Computed values

DFT-PBEsol gives ZnGa2Se4 (Fd-3m) (-3% uniaxial strain along [110]) a mean atomic volume of 21 Å³/atom.
DFT (LDA) gives KRb3Li4Te4 (I4mm) (-1% biaxial strain in the (001) plane) a mean atomic volume of 29 Å³/atom.